Calculations on adsorbed HF + adsorbed O → adsorbed OH + adsorbed F over Ir(100) with RPBE//rev-vdW-DF2 (remark: no saddle was found on the path; the top lies below the separated reactants or products) yield a barrier along the proposed path, relative to the separately adsorbed reactants of -0.12 eV.

Calculations on the reaction H2* + Br* → HBr* + H* on Sc/Si-terminated ScSi(010) (axes c < a < b) with optB88-vdW//rev-vdW-DF2 (remark: the same calculation in rev-vdW-DF2 missed its lab check; probably too high; no saddle, and the path may rise further) yield a barrier along the proposed path, relative to the separately adsorbed reactants of 2.16 eV.

Calculations on the reaction dmap* + HCOOH* → Hdmap* + HCOO* on Ni(111) (Hdmap: 1-dimethylamino-2-propanol, dmap: 1-dimethylamino-2-propoxide) with rev-vdW-DF2 (remark: this method missed its lab check; no saddle was found on the path) yield a barrier along the proposed path, relative to the separately adsorbed reactants of 0.42 eV.